First-principles data

When Tl3SrInTe3 [Fmm2] is calculated with r²SCAN+rVV10, the shear modulus is 14 GPa and the Young's modulus is 36 GPa.
We ran DFT (r2SCAN) on CrOs3 [P63/mmc] and found that its shear modulus is 224 GPa and its Young's modulus is 563 GPa.
Experiment gives Zr2Al3C4 (P63mc) a shear modulus of 152 GPa (ceramic) and a Young's modulus of 362 GPa (ceramic). When Zr2Al3C4 [P63/mmc] is calculated with DFT (r2SCAN), the shear modulus is 162 GPa and the Young's modulus is 384 GPa.
When Ca2Pb3O8 [R-3m] is calculated with r²SCAN+rVV10, the shear modulus is 41 GPa and the Young's modulus is 109 GPa.
When NaLiB2O4 [P21/c] is calculated with r²SCAN+rVV10, the shear modulus is 35 GPa and the Young's modulus is 89 GPa.
We ran DFT (r2SCAN) on Ti2MoB6 [R-3m] and found that its shear modulus is 245 GPa and its Young's modulus is 569 GPa.
When Cs2Sc2Sn3O10 [C2/m] is calculated with DFT (r2SCAN), the shear modulus is 44 GPa and the Young's modulus is 116 GPa.
When HfBe5 [P6/mmm] is calculated with DFT-PBE, the shear modulus is 115.5 GPa and the Young's modulus is 268 GPa.
We ran DFT (r2SCAN) on BaMgPb [P4/nmm] and found that its shear modulus is 21 GPa and its Young's modulus is 51 GPa.
We ran DFT (r2SCAN) on BaZrB2O6 [P21] and found that its shear modulus is 79.4 GPa and its Young's modulus is 198 GPa.
When TlSnF3 [Pc] is calculated with r²SCAN+rVV10, the shear modulus is 5.4 GPa.
When Pa3Rh3Sb4 [I-43d] is calculated with r²SCAN+rVV10, the shear modulus is 61 GPa and the Young's modulus is 160 GPa.
When HoOI [P4/nmm] is calculated with r²SCAN+rVV10, the shear modulus is 27 GPa and the Young's modulus is 65 GPa.
We ran DFT (r2SCAN) on cubic Laves phase TiCr2 and found that its shear modulus is 79.5 GPa and its Young's modulus is 212 GPa.
When TlSrF3 [R3c] is calculated with r²SCAN+rVV10, the shear modulus is 11 GPa and the Young's modulus is 31 GPa.
We ran DFT (r2SCAN) on RhHg [Pm-3m] and found that its shear modulus is 43 GPa and its Young's modulus is 118 GPa.